Simulation summary

- reaction Ru(Me-amd)2(CO)2* → Ru(Me-amd)(CO)2* + Me-amd* on Ru(0001) precovered with 5.0 O per nm², 1.59 nm² cell, Me-amd: N,N'-dimethylacetamidinate: optB88-vdW//rev-vdW-DF2 (remark: the same calculation in rev-vdW-DF2 missed its lab check on clean surfaces' barriers) Ea from the adsorbed reactant 0.48 eV, transition-state energy referenced to the vapor-phase reactant -3.28 eV
- reaction Ir(EtCp)(CO)2* → Ir(EtCp)(CO)* + CO* on Ir(111) precovered with 5.6 CO per nm², surface cell area 1.61 nm²: optB88-vdW//rev-vdW-DF2 (remark: the same calculation in rev-vdW-DF2 missed its lab check on clean surfaces' barriers) Ea from the adsorbed reactant 0.09 eV
- the reaction Ta(NH2)I5* → Ta(NH)I5* + H* on N-terminated ε-TaN(10-11): r2SCAN+rVV10//rev-vdW-DF2 (remark: the same calculation in rev-vdW-DF2 missed its lab check; only an estimate, as no saddle converged) Ea from the adsorbed reactant 0.38 eV
- reaction Al(N(CH3)2)Cl2* → Al(N(CH3)2)Cl* + Cl* on Al/Cu-terminated θ-CuAl2(101): optB88-vdW//rev-vdW-DF2 (remark: the same calculation in rev-vdW-DF2 missed its lab check) Ea from the adsorbed reactant 0.45 eV, transition-state energy referenced to the vapor-phase reactant -1.75 eV
- bond scission in HCOOH* to give HCO* and OH* on Mo(110) with a pre-existing PF₃ adlayer of density 3.6 nm⁻², surface cell area 1.12 nm²: optB88-vdW//rev-vdW-DF2 (remark: the same calculation in rev-vdW-DF2 missed its lab check on clean surfaces' barriers) Ea from the adsorbed reactant 0.25 eV, activation energy of the reverse reaction from the separately adsorbed products 1.79 eV, ΔEa,app (covered − clean), with gas-phase reference states -0.14 eV
- elementary step MoCl₅* → MoCl₄* + Cl* on Si-terminated MoSi₂(112) (tetragonal phase) at an initial Cl* coverage of 4.8 nm⁻², surface cell area 1.24 nm²: rev-vdW-DF2 (remark: this method missed its lab check on clean surfaces' barriers; the surface itself rearranges; the layer rearranges into a higher form than its reference, and a lower one may exist; it may split as it lands) Ea from the adsorbed reactant 0.57 eV
- the reaction PH2* → PH* + H* on Al/Ru-terminated RuAl(110): RPBE//rev-vdW-DF2 (remark: the saddle is mainly another motion than the bond's breaking) Ea from the adsorbed reactant 0.46 eV
- decomposition of chemisorbed or physisorbed CH₂CCH to surface-bound CHCCH and H on Hf/N-terminated HfN(100): rev-vdW-DF2 (remark: this method missed its lab check) Ea from the adsorbed reactant 1.25 eV
- the reaction CH* → C* + H* on Al-terminated NiAl(100): r2SCAN+rVV10//rev-vdW-DF2 (remark: the same calculation in rev-vdW-DF2 missed its lab check) Ea from the adsorbed reactant 1.47 eV
- the reaction CH3CH(CH3)NCHCHNC(CH3)CH3* → CH3C(CH3)NCHCH* + CH3CH(CH3)N* on Al-terminated Ni2Al3(10-11): RPBE//rev-vdW-DF2 Ea from the adsorbed reactant 1.14 eV
- SiCl(ads) → Cl(ads) + Si(ads) on CoSi₂(110) (Co/Si termination): optB88-vdW//rev-vdW-DF2 (remark: the same calculation in rev-vdW-DF2 missed its lab check) Ea from the adsorbed reactant 0.86 eV
- reaction Rh(C2H4)2(acac)* → Rh(CH3C(O)CHC(CH2)O)(C2H4)2* + H* on Rh(111) precovered with 5.7 NH per nm², 1.57 nm² cell, acac: acetylacetonate: RPBE//rev-vdW-DF2 (remark: the barrier may be far too high, as the path may not begin at the reactant's lowest pose; the reactant is unbound in this method, so this means little) Ea from the adsorbed reactant 2.97 eV